{"formula": "SbAs₃P₄", "sg": "No. 1", "xc": "PBE+D3(BJ)", "mean distance from Sb to its 3 nearest neighbours [Å]": 2.591}